Simulation summary

Formula & Space group & Case & Theory & Remark & Result & lab value \\
\hline
orthorhombic C1 Pb3 Si6 & Imm2 & - & r2SCAN meta-GGA & - & average volume per atom 23.0 Å³/atom & - \\
orthorhombic cobalt carbide Co$_{2}$C & Pbcn & - & SevenNet-l3i5 (machine-learned potential) & - & bulk elastic modulus 249 GPa & - \\
trigonal aluminum indium chromium oxide AlInCr$_{2}$O$_{8}$ & P$\bar{3}$m1 & on the lattice of ScInCr2O8 & HSE06 hybrid DFT & - & calculated band-gap energy 2.75 eV & - \\
hexagonal Al1 B2 Sb3 & P6$_{3}$mc & - & DFT (PBEsol) & - & R(589 nm) 38.73 %; refractive index at 589 nm 4.226; Im(ñ) at 589 nm 0.527; refractive index at 193 nm 1.062; Im(ñ) at 193 nm 2.687 & - \\
cubic cobalt copper selenide Co$_{4}$CuSe$_{8}$ & F$\bar{4}$3m & - & SCAN & doubtful: it includes the strain energy of another functional's geometry & formation energy -0.35 eV/atom & - \\
NpCl3 & P63/m & - & r2SCAN meta-GGA & - & formation energy -2.43 eV/atom & formation enthalpy -904 kJ/mol, or -2.34 eV/atom (hexagonal, 298 K) \\
rhombohedral C1 Ge7 Si6 & R3m & - & r2SCAN meta-GGA & - & D(E) averaged from about 0.4 eV below to about 0.4 eV above E$_{F}$ 0.057 states/eV per atom & - \\
cubic intermetallic MgFeIr$_{2}$ & Fm$\bar{3}$m & - & PBEsol+SOC & - & D(E) averaged from about 0.2 eV below to about 0.2 eV above E$_{F}$ 0.535 states/eV per atom; highest spin moment of any atom 3.051 μB; largest magnitude of the atomic orbital moment μ$_{L}$ 0.115 μB & - \\
HfTi2Cr2N5 & R3m & +2.4% biaxial strain in the (0001) plane & PET-OMat-S (machine-learned potential) & - & average volume per atom 10.1 Å³/atom & - \\
tetragonal intermetallic ZrNi$_{4}$Au$_{4}$ & I4/mmm & on the lattice of ZrPd4Au4 & r2SCAN meta-GGA & - & D(E) averaged from about 0.2 eV below to about 0.2 eV above E$_{F}$ 0.557 states/eV per atom & - \\
hexagonal gallium copper silver oxide Ga$_{2}$CuAgO$_{4}$ & P$\bar{6}$m2 & - & HSE06 hybrid DFT & - & bulk elastic modulus 162 GPa & - \\
monoclinic tungsten manganese selenide WMnSe$_{4}$ & C2/m & - & rev-vdW-DF2 & - & average volume per atom 20.4 Å³/atom & - \\